DFT results

r2SCAN predicts that a Pb<sub>Sn</sub> center in trigonal SnP (#164) (1 in every 18 substituted) (remark: doubtful: it includes the strain energy of another functional's geometry) has a substitution energy of 0.04 eV. PBEsol predicts that S substituting for Br in PbFBr (P4/nmm) (1 in 8) has a substitution energy of 2.52 eV. PBEsol predicts that Sb substituting for Sn in SnPb2Se2Te (C2/m) (1 in 5) (remark: doubtful) has a substitution energy of 0.65 eV. r2SCAN predicts that an As<sub>Ge</sub> center in monoclinic ordered Ge<sub>0.125</sub>Si<sub>0.875</sub> (#6) (1 in every 4 substituted) has a substitution energy of 0.52 eV. vdW-DF-cx predicts that Bi substituting for Te (next to 3 Sb) in GeSb2Te4 (R3m) (1 in 16) (remark: doubtful: it includes the strain energy of another functional's geometry) has a substitution energy of 0.15 eV. r2SCAN gives a Sb<sub>Ge</sub> center in rhombohedral ordered Ge<sub>0.75</sub>Si<sub>0.25</sub>O<sub>2</sub> (#148) (1 in every 6 substituted) (remark: doubtful) a substitution energy of 2.14 eV. LDA predicts that a Cd<sub>Ga</sub> center (site 3 of 3) in triclinic ordered Ga<sub>0.75</sub>Al<sub>0.25</sub>As<sub>0.5</sub>P<sub>0.5</sub> (#1) (1 in every 12 substituted) (remark: doubtful: it includes the strain energy of another functional's geometry) has a substitution energy of 1.43 eV. LAK gives a Cd<sub>Ga</sub> center (site 1 of 2) in monoclinic ordered Ga<sub>0.4</sub>Al<sub>0.6</sub>As<sub>0.8</sub>Sb<sub>0.2</sub> (#8) (1 in every 6 substituted) (remark: doubtful: it includes the strain energy of another functional's geometry) a substitution energy of 1.03 eV. LDA gives Br substituting for S in a sheet of WS2 (1 in 24) (remark: doubtful: it includes the strain energy of another functional's geometry) a substitution energy of 1.94 eV. rev-vdW-DF2 gives a Ga<sub>Cu</sub> center in tetragonal Co<sub>2</sub>CuS<sub>4</sub> (#141) (1 in every 4 substituted) (remark: doubtful: it includes the strain energy of another functional's geometry) a substitution energy of -0.65 eV. PBE gives Pb substituting for V in Ti2TaVSi4 (Pmm2) (1 in 4) a substitution energy of 2.88 eV. PET-OMAD-S (machine-learned potential) predicts that a P<sub>Si</sub> center (site 5 of 5) in triclinic ordered Ge<sub>0.375</sub>Si<sub>0.625</sub> (#1) (1 in every 20 substituted) has a substitution energy of 0.05 eV. r2SCAN gives an Al<sub>Ge</sub> center (site 3 of 3) in monoclinic ordered Ge<sub>1.5</sub>Si<sub>1.5</sub>N<sub>4</sub> (#9) (1 in every 6 substituted) (remark: doubtful: it includes the strain energy of another functional's geometry) a substitution energy of -1.19 eV. r2SCAN+rVV10 predicts that a Cr<sub>Mo</sub> center in hexagonal MoNbS<sub>2</sub>Se<sub>2</sub> (#187) (1 in every 4 substituted) (remark: doubtful: the cells may differ in a second way, such as a distortion that only some of them made, so their differences needn't come from the stated change) has a substitution energy of 1.15 eV. PBE predicts that a C<sub>O</sub> center in η-carbide-type Pd<sub>2</sub>Zr<sub>4</sub>O (1 in every 4 substituted) (remark: doubtful: it includes the strain energy of another functional's geometry) has a substitution energy of 3.00 eV. PBE predicts that Ta substituting for Hf in HfTiTe4 (P-3m1) (1 in 4) (remark: doubtful: it includes the strain energy of another functional's geometry) has a substitution energy of 1.77 eV. PBE gives Nb substituting for Ti in TiSi (Cmmm) (1 in 16) a substitution energy of 0.40 eV. PW91 gives Ga substituting for Si in Co4SiGe3 (R3) (1 in 4) (remark: doubtful: it includes the strain energy of another functional's geometry) a substitution energy of 0.35 eV. PET-OMat-S (machine-learned potential) predicts that a Sb<sub>Sn</sub> center in trigonal GeSiCSn (#156) (1 in every 9 substituted) has a substitution energy of 1.04 eV. PBE predicts that an Al<sub>Ge</sub> center (next to 4 Ge) in tetragonal ordered Ge<sub>0.75</sub>Si<sub>0.25</sub> (#115) (1 in every 24 substituted) (remark: doubtful) has a substitution energy of 0.23 eV. PET-MAD-S 1.6 (machine-learned potential) predicts that a Zr<sub>Nb</sub> center (site 1 of 3) in monoclinic Nb<sub>3</sub>Ta<sub>2</sub>HfN<sub>6</sub> (#6) (1 in every 6 substituted) has a substitution energy of -1.33 eV. LDA gives a Cl<sub>P</sub> center in monoclinic NbAsP (#12) (1 in every 12 substituted) (remark: doubtful: it includes the strain energy of another functional's geometry) a substitution energy of 0.41 eV. PBE gives a Sn<sub>Al</sub> center in C15 Al<sub>2</sub>Ca (1 in every 16 substituted) a substitution energy of -0.15 eV. PET-OMat-S (machine-learned potential) predicts that a P<sub>S</sub> center (site 5 of 6) in trigonal SnNbHfS<sub>6</sub> (#156) (1 in every 24 substituted) (remark: doubtful: it includes the strain energy of another functional's geometry) has a substitution energy of 1.20 eV. PBEsol gives a Zn<sub>Al</sub> center in hexagonal ordered InGa<sub>0.5</sub>Al<sub>0.5</sub>O<sub>3</sub> (#187) (1 in every 4 substituted) a substitution energy of 5.53 eV. PBE gives an As<sub>S</sub> center (site 2 of 3) in trigonal WNbS<sub>3</sub>Te (#156) (1 in every 12 substituted) (remark: doubtful: it includes the strain energy of another functional's geometry) a substitution energy of 1.61 eV. PW91 predicts that a Cd<sub>Al</sub> center (site 1 of 4) in orthorhombic ordered Ga<sub>0.125</sub>Al<sub>0.875</sub>N (#65) (1 in every 14 substituted) (remark: doubtful: it includes the strain energy of another functional's geometry) has a substitution energy of 6.47 eV. PBEsol gives a B<sub>C</sub> center (site 2 of 2) in monoclinic Al<sub>2</sub>Zr<sub>5</sub>C<sub>3</sub> (#12) (1 in every 9 substituted) a substitution energy of 1.30 eV. PET-OMat-S (machine-learned potential) predicts that Mo substituting for Cr in C15 NbCr2 (Fd-3m) (1 in 16) has a substitution energy of 0.31 eV. PBEsol predicts that a Ge<sub>Al</sub> center (site 1 of 2) in monoclinic Al<sub>2</sub>B<sub>3</sub>N<sub>5</sub> (#8) (1 in every 6 substituted) has a substitution energy of 4.40 eV. LDA gives Bi substituting for Sn in SnSi2CGe2 (P3m1) (1 in 4) (remark: doubtful) a substitution energy of 1.40 eV. PBE gives I substituting for S (next to 3 Mo) in W3MoS2Se6 (P3m1) (1 in 6) (remark: doubtful: it includes the strain energy of another functional's geometry) a substitution energy of 1.84 eV.